Simulation summary

RPBE//rev-vdW-DF2 run on the reaction Rh(EtCp)(chd)* → Rh(cyclo[CH2CHCHCHCHCH])(EtCp)* + H* on Rh(211), chd: 1,3-cyclohexadiene (remark: further bonds break past the saddle) finished: activation energy from the adsorbed reactant = 0.62 eV, E_TS − E(gas-phase reactant) = 0.18 eV
RPBE//rev-vdW-DF2 run on the reaction C2H5* → CH3CH* + H* on Si-terminated C54-TiSi2(111) finished: activation energy from the adsorbed reactant = 0.97 eV
rev-vdW-DF2 run on on Ru(10-11), the step BHOC(CH3)(CHC(CH3)(O))(a) → acac(a) + BH(a), acac: acetylacetonate (remark: this method missed its lab check; a lower path, on which other bonds change too, may exist; the barrier may be too low, as DFT didn't follow the whole path) finished: activation energy from the adsorbed reactant = 1.05 eV
rev-vdW-DF2 run on reaction Al(Me-amd)(C2H5)2* → Al(Me-amd)(C2H5)* + C2H5* on Al-terminated θ-CuAl2(001), Me-amd: N,N'-dimethylacetamidinate (remark: this method missed its lab check; the saddle has no imaginary mode on a rigid slab) finished: activation energy from the adsorbed reactant = 0.54 eV, E_TS − E(gas-phase reactant) = -1.25 eV
rev-vdW-DF2 run on reaction Mo(N(CH3)2)4(NH)* → Mo(HN(CH3)2)(N(CH3)2)3N* on Mo/N-terminated β-Mo2N(001) (remark: this method missed its lab check) finished: activation energy from the adsorbed reactant = 1.50 eV
rev-vdW-DF2 run on POF3(a) → PF3(a) + O(a) on the Mo(110) facet (remark: this method missed its lab check) finished: activation energy from the adsorbed reactant = 0.05 eV, E_TS − E(gas-phase reactant) = -1.71 eV
RPBE//rev-vdW-DF2 run on CoH(PF2)(PF3)* fragmentation step giving CoH(PF2)* + PF3* on a CoAl(110) slab with an Al/Co mixed termination (remark: an earlier saddle may be higher) finished: activation energy from the adsorbed reactant = 1.04 eV
rev-vdW-DF2 run on CH3CH2CH2(ads) → CH3CHCH2(ads) + H(ads) on Al-terminated RuAl(100) (remark: this method missed its lab check) finished: activation energy from the adsorbed reactant = 1.04 eV
optB88-vdW//rev-vdW-DF2 run on the reaction Ta(NH3)F3* → Ta(NH2)F3* + H* on N-terminated ε-TaN(10-11) (remark: the same calculation in rev-vdW-DF2 missed its lab check) finished: activation energy from the adsorbed reactant = 0.79 eV
optB88-vdW//rev-vdW-DF2 run on elementary step CpAl(CH3CH(CH2)CH3)2* → CpAl(CH3CH(CH2)CH3)* + CH3CH(CH2)CH3* over NiAl(110) with mixed Al/Ni termination (remark: the same calculation in rev-vdW-DF2 missed its lab check; the saddle has no imaginary mode on a rigid slab) finished: activation energy from the adsorbed reactant = 0.06 eV, E_TS − E(gas-phase reactant) = -1.15 eV
RPBE//rev-vdW-DF2 run on C2H4(ads) → 2 CH2(ads) on Ir(111) finished: activation energy from the adsorbed reactant = 1.54 eV, E_TS − E(gas-phase reactant) = 0.93 eV
RPBE//rev-vdW-DF2 run on surface step CHCHCHCHCHC(ads) → CHCCHCHCHC(ads) + H(ads) on CsCl-structured RuSi(110) with mixed Ru/Si termination (remark: the barrier may be too low, as DFT didn't follow the whole path) finished: activation energy from the adsorbed reactant = 0.80 eV